TaVB3 in Cmcm, (001) surface, 9.1 Å film by PBEsol → work function 4.7 eV
(11-20) InGa4Bi surface in P6/mmm, 11.8 Å thick film by r²SCAN (remark: doubtful) → electronic DOS in a window of about ±0.2 eV centered on the Fermi energy 0.451 states/eV per atom
PdAu7Ag4 in P-1, neutral Au vacancy (site 2 of 4), 24-atom cell, from the pure elements by LDA (remark: doubtful: it includes the strain energy of another functional's geometry) → E_f 1.8 eV
(010) ZrGa2 surface in Cmmm, 12.8 Å thick film by PET-OMat-S (machine-learned potential) → surface energy per unit area 1.2 J/m²